First-principles data

When the reaction Ru(CO)3(tmm·H)* + H2 → Ru(CO)2(tmm·H)(H2)* + CO on β-Si3N4(0001) with 6.0 OH and 6.0 NH per nm², carrying the product of O-H* + Ru(tmm)(CO)3 → O-Ru(CO)3(tmm·H)* (1.50 nm² cell) is calculated with r2SCAN+rVV10 (remark: the slab has a lower form), the product-state length of the newly formed Ru–H bond is 1.77 Å.